Computed values

| formula | symmetry | system | method | result |
|---|---|---|---|---|
| Ba4Sc3O10 | I4/mmm | - | r2SCAN | unit-cell edge length a 4.173 Å; cell length c 30.01 Å |
| monoclinic Al3In5P7Sb | Pm | N at the P position (N_P) (site 7 of 7), 1 in 14 | PBEsol | energy of substitution 0.98 eV |